Computed values

| Crystal | Symmetry | Case | Functional | Remark | Softest optical mode frequency at q = 0 (negative if unstable) [cm-1] |
|---|---|---|---|---|---|
| cubic NiAlP | F-43m | - | HISS | - | 277.3 |
| cubic La₃SnO | Pm-3m | ε_biax = +0.8% in the (001) plane | DFT (PBEsol) | - | 93.68 |
| tetragonal SnTi₂CGe₂ | I-4m2 | - | hybrid DFT (HSE06) | doubtful: it relaxed to a cell whose proportions differ from the given one's by over 8% | 42.51 |
| hexagonal Ti₂InO | P6₃/mmc | - | DFT (PBEsol) | - | 64.64 |